Calculated properties

r2SCAN with spin-orbit coupling predicts that Ga3 Ru1 (P42/mnm, No. 136) (temperature: 300, doping: 20) has a conductivity mass with 10²⁰ electrons per cm³ at 300 K of 1.01 mₑ, a peak power factor with electrons at 300 K for 10 fs of 13.6 μW/(cm K²), a peak power factor with electrons at 300 K for 10 fs along the best axis of 13.9 μW/(cm K²), a conductivity mass with 10²⁰ holes per cm³ at 300 K of 0.41 mₑ, a peak power factor with holes at 300 K for 10 fs of 9.7 μW/(cm K²) and a peak power factor with holes at 300 K for 10 fs along the best axis of 13.2 μW/(cm K²).
r2SCAN with spin-orbit coupling gives InSb3Te6 (R-3m) (temperature: 300, doping: 20) a conductivity mass with 10²⁰ electrons per cm³ at 300 K of 0.28 mₑ, a conductivity mass with 10²⁰ holes per cm³ at 300 K of 0.31 mₑ, a peak power factor with holes at 300 K for 10 fs of 24.3 μW/(cm K²) and a peak power factor with holes at 300 K for 10 fs along the best axis of 29.5 μW/(cm K²).